Calculated properties

Task: estimate the DFT (PBEsol) result for a (100)-oriented surface of Mn1 Na1 Sb1 [P4/nmm, tetragonal] (10.8 Å film) (remark: not the ground state).
Answer: net magnetization 1.23 μ_B/atom